Calculated properties

r²SCAN+rVV10 on rev-vdW-DF2 geometries run on bare Pt(111), ordered monolayer of the alkyne C12H5F17 (R-C≡CH → RCC* + ½ H2, R = 1H,1H,2H,2H-perfluorodecyl), 2.5 molecules per nm², 1 per cell (remark: not checked against measurements) finished: reaction energy per molecule (from the uncoated surface and the gas, negative if favourable) = -2.59 eV, work function of the uncoated surface = 5.84 eV
r²SCAN+rVV10 on rev-vdW-DF2 geometries run on uncoated AlN(10-10) substrate, ordered monolayer of the phosphonic acid C6H6F9O3P (R-PO(OH)2 → RPO3H* + H*, R = 1H,1H,2H,2H-perfluorohexyl, H* on a surface anion), 1-molecule cell, 3.24 molecules/nm² (remark: not checked against measurements; protons moved, so the layer isn't quite the equation's product) finished: reaction energy per molecule (from the uncoated surface and the gas, negative if favourable) = -7.48 eV
rev-vdW-DF2 run on bare rutile TiO2(110), ordered monolayer of the phosphonic acid C7H9O3P (R-PO(OH)2 → RPO3H* + H*, R = benzyl, H* on a surface anion), 2.61 molecules per nm², 1 per cell (remark: not checked against measurements; sensitive to the slab's thickness) finished: reaction energy per molecule (from the uncoated surface and the gas, negative if favourable) = -2.85 eV, reaction energy per area (from the uncoated surface and the gas, negative if favourable) = -7.4 eV/nm²
BEEF-vdW on rev-vdW-DF2 geometries run on uncoated TiN(100) substrate, ordered monolayer of the carboxylic acid C12H22O2 (R-COOH → RCOO* + ½ H2, R = undec-10-enyl), 2-molecule cell, 3.2 molecules/nm² (remark: not checked against measurements) finished: reaction energy per molecule (from the uncoated surface and the gas, negative if favourable) = -2.71 eV, work function of the uncoated surface = 3.14 eV
rev-vdW-DF2 run on clean wz-ZnO(10-10) surface, ordered monolayer of the thiol C11H25NS (R-SH → RS* + H*, R = 11-aminoundecyl, H* on a surface anion), 2-molecule cell, 3.98 molecules/nm² (remark: not checked against measurements) finished: reaction energy per molecule (from the uncoated surface and the gas, negative if favourable) = -2.74 eV, reaction energy per area (from the uncoated surface and the gas, negative if favourable) = -10.9 eV/nm²
r²SCAN+rVV10 on rev-vdW-DF2 geometries run on bare (111)-oriented gold surface, ordered monolayer of the carboxylic acid C11H5F17O2 (R-COOH → RCOO* + ½ H2, R = 1H,1H,2H,2H-perfluorodecyl), 1-molecule cell, 3.43 molecules/nm² (remark: not checked against measurements; without the herringbone reconstruction) finished: reaction energy per molecule (from the uncoated surface and the gas, negative if favourable) = -0.69 eV, work function of the uncoated surface = 5.28 eV
r²SCAN+rVV10 on rev-vdW-DF2 geometries run on clean monoclinic HfO2(001), ordered monolayer of the thiol C11H22S (R-SH → RS* + H*, R = undec-10-enyl, H* on a surface anion), 2-molecule cell, 2.53 molecules/nm² (remark: not checked against measurements; the surface may rebuild to a lower form; includes a rearrangement of the surface) finished: reaction energy per molecule (from the uncoated surface and the gas, negative if favourable) = -2.60 eV